{"compound": "Si at the Σ13 symmetric tilt grain boundary of bcc Mo with boundary plane (510) and tilt axis [001]", "system": "replacing Mo at the most compressed boundary site, coverage of one solute atom per 0.76 nm²", "method": "r²SCAN", "remark": "this method missed its lab check", "segregation energy from a substitutional site in bulk Mo (negative if bound) [eV]": -0.67}